DFT results

Q: What does DFT-r2SCAN give for monoclinic copper aluminum oxide (CuAl3O6) (P21/c, #14)?
A: The formation enthalpy is -2.61 eV atom⁻¹.